DFT results

1. Pca2_1 HfO2 (011) slab in vacuum (6 cation layers), polar axis: c, cell area: 37 Å², adsorbed H2O: 3 per face, H⁺ moved from positive to negative face: 1: r2SCAN+rVV10 (remark: not checked against measurements) interlayer separation Δz between cation planes 1 and 2 (plane 1 at the positive polar surface) 1.667 Å, interlayer separation Δz between cation planes 2 and 3 (plane 1 at the positive polar surface) 1.832 Å, interlayer separation Δz between cation planes 3 and 4 (plane 1 at the positive polar surface) 1.757 Å, interlayer separation Δz between cation planes 4 and 5 (plane 1 at the positive polar surface) 1.806 Å, interlayer separation Δz between cation planes 5 and 6 (plane 1 at the positive polar surface) 1.698 Å
2. free-standing ZrO2 slab (parent phase: non-polar orthorhombic Pbcn, orientation: (111), cation layers: 4), indices in the a, b, c = 5.0, 5.6, 5.2 Å setting, adsorbate-free: r2SCAN+rVV10 (remark: not checked against measurements; the Pbcn crystal isn't quite a minimum; it may have no barrier to the lower form; only metastable) cation interlayer distance d_1,2, counted from the surface and averaged over the two sides of the slab 3.048 Å, cation interlayer distance d_2,3, counted from the surface and averaged over the two sides of the slab 3.060 Å
3. Pca2_1 Hf0.5Zr0.5O2 (110) slab in vacuum (12 cation layers), c-axis polarization, alternating hafnium and zirconium planes, uncovered surfaces: r2SCAN+rVV10 (remark: not checked against measurements) cation interlayer distance d_1,2, counted from the surface and averaged over the two sides of the slab 1.302 Å, cation interlayer distance d_2,3, counted from the surface and averaged over the two sides of the slab 2.217 Å, cation interlayer distance d_3,4, counted from the surface and averaged over the two sides of the slab 1.502 Å, cation interlayer distance d_4,5, counted from the surface and averaged over the two sides of the slab 2.095 Å, cation interlayer distance d_5,6, counted from the surface and averaged over the two sides of the slab 1.556 Å, cation interlayer distance d_6,7, counted from the surface and averaged over the two sides of the slab 2.072 Å
4. free-standing rutile (P42/mnm) TiO2(001) slab with 9 cation layers, without adsorbed species: r2SCAN+rVV10 (remark: not checked against measurements) cation interlayer distance d_1,2, counted from the surface and averaged over the two sides of the slab 0.900 Å, cation interlayer distance d_2,3, counted from the surface and averaged over the two sides of the slab 1.917 Å, cation interlayer distance d_3,4, counted from the surface and averaged over the two sides of the slab 1.270 Å, cation interlayer distance d_4,5, counted from the surface and averaged over the two sides of the slab 1.561 Å
5. a free-standing (10-10) film of 12 cation layers cut from α (corundum, R-3c) Al2O3, indexed on a 4.8 × 4.8 × 13.0 Å cell, with 3 × (O replaced by NH) on each face per 62 Å² cell: r2SCAN+rVV10 (remark: not checked against measurements) cation interlayer distance d_1,2, counted from the surface and averaged over the two sides of the slab 1.330 Å, cation interlayer distance d_2,3, counted from the surface and averaged over the two sides of the slab 1.478 Å, cation interlayer distance d_3,4, counted from the surface and averaged over the two sides of the slab 1.313 Å, cation interlayer distance d_4,5, counted from the surface and averaged over the two sides of the slab 1.406 Å, cation interlayer distance d_5,6, counted from the surface and averaged over the two sides of the slab 1.353 Å, cation interlayer distance d_6,7, counted from the surface and averaged over the two sides of the slab 1.385 Å
6. a free-standing (11-20) film of 7 cation layers cut from wurtzite (P63mc) GaN, bare: r2SCAN+rVV10 (remark: not checked against measurements) cation interlayer distance d_1,2, counted from the surface and averaged over the two sides of the slab 1.337 Å, cation interlayer distance d_2,3, counted from the surface and averaged over the two sides of the slab 1.655 Å, cation interlayer distance d_3,4, counted from the surface and averaged over the two sides of the slab 1.579 Å